Computed values

## Ir(CH3NC(CH3)NCH2)(CO)2 adsorbed on Ir(111) precovered with 6.2 CN per nm², in-plane cell area 1.61 nm²
optB88-vdW//rev-vdW-DF2 results
remark: the same calculation in rev-vdW-DF2 missed its lab check on clean surfaces; the layer rearranges into a higher form than its reference, and a lower one may exist; the search may have missed a lower arrangement of the layer; it binds differently on the clean surface
adsorption energy penalty vs. the clean surface (positive = weaker binding): 0.21 eV

## hydroxylated bixbyite Y2O3(111), with 3.1 bridging OH per nm², band of the bend of OH bonded to three Y (the lower in wavenumber of 2 such; one mode per cell) at the reacting site before the step O-H* + SiMe3(NMe2) → O-SiMe3* + HNMe2, 1.9 nm² cell
PBEsol results
remark: not checked against measurements; rough, from few k-points
integrated IR absorption intensity per cell, summed over both in-plane polarisations: 89 km/mol